Computed values

| Compound | Functional | Shortest adsorbate-to-substrate C–Ru bond distance [Å] | Longest C-C bond length in the adsorbate [Å] |
|---|---|---|---|
| CH$_{2}$C(C)CC(CH)CH$_{2}$* on Ru(10-15) | rev-vdW-DF2 | 1.96 | 1.47 |